At the r²SCAN level, the (0001) surface of Ta3Mo2 [R-3m] shows an electron work function of 3.8 eV.

According to r²SCAN, monoclinic Mg<sub>2</sub>Y<sub>13</sub> [C2/m] has an atomic volume of 32 A^3/atom.

According to r²SCAN, tetragonal SnHfY [P4/nmm] has a bulk modulus B of 82 GPa.

Experiment gives ZnGeN2 (Pna21) a band gap of 3.3 eV (orthorhombic). At the DD-RSH-CAM with spin-orbit coupling level, beta-NaFeO2-type zinc germanium nitride shows a calculated electronic band gap of 3.8 eV.